Computed values

Q: What does rev-vdW-DF2 give for the elementary step cyclo[C(C(CH₂)₂)CCHC(CH₃)CHCH]* + O* -> cyclo[C(C(CH)(CH₂))CCHC(CH₃)CHCH]* + OH* on the Ru(101̄5) surface (remark: this method missed its lab check)?
A: The activation barrier from the separately adsorbed reactants is 1.39 eV.